{"compound": "Li3Al2CrO6", "space_group": "C2/m", "method": "r²SCAN+U", "theoretical density [g/cm3]": 3.73, "decomposition energy (negative if stable) [meV/atom]": 6}
{"compound": "ZrPt6Ga", "space_group": "P4/mmm", "method": "r²SCAN", "theoretical density [g/cm3]": 17.70, "decomposition energy (negative if stable) [meV/atom]": -2, "cohesive energy [eV/atom]": 6.13, "D(E_F) [per eV per atom]": 0.50}
{"compound": "Pu2Sn", "space_group": "P6_3/mmc", "method": "r²SCAN", "theoretical density [g/cm3]": 12.11, "decomposition energy (negative if stable) [meV/atom]": -4, "cohesive energy [eV/atom]": 3.84, "D(E_F) [per eV per atom]": 2.34}
{"compound": "Zr2MnB2", "space_group": "P4/mbm", "method": "r²SCAN", "theoretical density [g/cm3]": 6.41, "decomposition energy (negative if stable) [meV/atom]": 134, "cohesive energy [eV/atom]": 5.95, "D(E_F) [per eV per atom]": 0.70}